Zn at the Σ17 (530)/[001] STGB of body-centered cubic Mo (solute coverage of one atom per 0.87 nm²) was studied in RPBE (remark: only its sign in r2SCAN was checked against measurements), where its Rice-Wang change in work of separation per solute atom, solute at its most stable site on either fracture surface (negative if embrittling) equals -1.33 eV.